Compound, Symmetry, Case, Method, Remark, Result
Ca₄IrO₆, R-3c, "Ge dopant on an O site (GeO), 1 of 24 replaced", r2SCAN+rVV10, -, M_tot per cell 2 μB; maximum local spin moment 0.446 μB
LaMg₂N₄Nb, Pmn2₁, "Ce dopant on a La site (CeLa), 1 of 4 replaced", TM, -, M_tot per cell 0.926 μB; maximum local spin moment 0.859 μB
monoclinic Ga₂S₃, -, "Se dopant on a Ga site (SeGa) (site 2 of 2), doped with 8.33% selenium", r2SCAN, -, M_tot per cell 0.998 μB; maximum local spin moment 0.296 μB
MnSe, Amm2, "As substituting for Se (5-fold site), 1 in 12", TM, "doubtful: the moment doesn't fit the electron count, so bands are partly filled on this k-mesh", M_tot per cell 0.878 μB; maximum local spin moment 4.125 μB
Ga₂O₇Ti₂, P2₁/c, "neutral Ti vacancy (VTi), 44-atom simulation cell", PBEsol, -, M_tot per cell 2 μB; maximum local spin moment 0.514 μB
HfS₈Sn₃, Pm, "neutral Sn vacancy (VSn) (site 1 of 3), 24-atom simulation cell", PBEsol, doubtful, M_tot per cell 0.210 μB; maximum local spin moment 0.055 μB
HfLa₂O₅, Cmcm, "Zr dopant on a La site (ZrLa), 1 of 8 replaced", PBEsol, -, M_tot per cell 0.946 μB; maximum local spin moment 0.036 μB
Br₂LuS₂Sc, -, "neutral Lu vacancy (VLu) in a sheet, 36-atom simulation cell", r2SCAN+D3(BJ), "doubtful: the moment doesn't fit the electron count, so bands are partly filled on this k-mesh", M_tot per cell 2.005 μB; maximum local spin moment 0.602 μB
Ba₂IrO₄, I4/mmm, "Fe dopant on an Ir site (FeIr), 1 of 5 replaced", HSE06, doubtful, M_tot per cell 10 μB
L12 FeNi₃, Pm-3m, "Al dopant on a Ni site (AlNi), 1 of 24 replaced", PBEsol, doubtful, M_tot per cell 36.1 μB
Ca₂RaSb₂, P-3m1, "S dopant on a Sb site (SSb), 1 of 12 replaced", AM05, "doubtful: the moment doesn't fit the electron count, so bands are partly filled on this k-mesh", M_tot per cell 0.787 μB; maximum local spin moment 0.020 μB
PtS₇SeSn₃, Cm, "N dopant on a S site (NS) (site 4 of 5), 1 of 14 replaced", vdW-DF-cx, -, M_tot per cell 1 μB; maximum local spin moment 0.718 μB
CrMg₆S₈, Fm-3m, "neutral O in an interstitial position (Oᵢ), 30-atom simulation cell", HISS, -, M_tot per cell 4.001 μB; maximum local spin moment 3.026 μB
Cd2HgS2Te, I-4m2, "Bi substituting for Te, 1 in 5", r2SCAN, "doubtful: the moment doesn't fit the electron count, so bands are partly filled on this k-mesh", M_tot per cell 1.25 μB; maximum local spin moment 0.348 μB
VSnS3Se, Ima2, "Cl substituting for Se, 16.7% Cl", HSE06, -, M_tot per cell 7.296 μB; maximum local spin moment 1.671 μB
KFeFCl2, P4/mmm, "S substituting for F, 1 in 6", r2SCAN, doubtful, M_tot per cell 0.001 μB; maximum local spin moment 3.511 μB
GaAl2PSb2, P3m1, "S substituting for P (next to 3 Al and 1 Ga), 1 in 6", r2SCAN, doubtful, M_tot per cell 0.375 μB; maximum local spin moment 0.037 μB
AlGaInSb₃, P3m1, "neutral In vacancy (VIn) (site 2 of 2), 36-atom simulation cell", r2SCAN, "doubtful: the moment doesn't fit the electron count, so bands are partly filled on this k-mesh", M_tot per cell 0.777 μB; maximum local spin moment 0.151 μB
zinc-blende MgTe, -, "Zr dopant on a Mg site (ZrMg), 1 of 16 replaced", PBEsol, -, M_tot per cell 2 μB; maximum local spin moment 1.160 μB
FH₄MnO₅P, P-1, "neutral H vacancy (VH) (site 2 of 4), 24-atom simulation cell", LDA+U, -, M_tot per cell 9 μB; maximum local spin moment 4.654 μB
Mg2Zn2S3Se, R3m, "Cu substituting for Zn (next to 4 S), 1 in 8", PBEsol, "doubtful: the moment doesn't fit the electron count, so bands are partly filled on this k-mesh", M_tot per cell 0.556 μB; maximum local spin moment 0.205 μB
GeO₄Zn₂, R-3, "Ga dopant on a Ge site (GaGe), 1 of 6 replaced", r2SCAN, -, M_tot per cell 1 μB; maximum local spin moment 0.269 μB
Fe₂K₂O₅Rb₄, Cm, "In dopant on a Fe site (InFe) (site 1 of 2), 1 of 4 replaced", r2SCAN, -, M_tot per cell 5 μB; maximum local spin moment 3.486 μB
Mg₂O₄Si, P-3m1, "Sc dopant on a Mg site (ScMg) (site 1 of 2), 1 of 8 replaced", mBJ, -, M_tot per cell 1 μB; maximum local spin moment 0.842 μB
AgSbS2, P-1, "Mn substituting for Ag (2-fold site), 1 in 8", TM, -, M_tot per cell 4 μB; maximum local spin moment 4.159 μB
B₂C₈CuN₈, -, "neutral C vacancy (VC) (site 1 of 3) in a sheet, 19-atom simulation cell", PBEsol, -, M_tot per cell 3 μB; maximum local spin moment 1.146 μB
BaKSb, P31m, "neutral Ba self-interstitial (Baᵢ), 27-atom simulation cell", r2SCAN, "doubtful: the moment doesn't fit the electron count, so bands are partly filled on this k-mesh", M_tot per cell 1.754 μB; maximum local spin moment 0.265 μB
InMgRhZr, F-43m, "neutral Mg-on-Zr antisite (MgZr), 32-atom simulation cell", PBEsol, "doubtful: the moment doesn't fit the electron count, so bands are partly filled on this k-mesh", M_tot per cell 0.562 μB; maximum local spin moment 0.032 μB
Mo₂O₉Zn₃, P2₁/m, "As dopant on a Mo site (AsMo) (site 2 of 2), 1 of 4 replaced", r2SCAN, -, M_tot per cell 1 μB; maximum local spin moment 0.179 μB
RhCoNiAl, I-4m2, "neutral Ni vacancy, 32-atom cell", PBEsol, doubtful, M_tot per cell 15.89 μB
CoCrCu₂O₄, C2/m, "vanadium dopant on a Cr site, 1 of 4 replaced", r2SCAN+rVV10, -, M_tot per cell 3 μB; maximum local spin moment 2.508 μB
A-type Y2O3, P-3m1, "Ru substituting for Y, 1 in 12", PBEsol, -, M_tot per cell 1 μB; maximum local spin moment 0.585 μB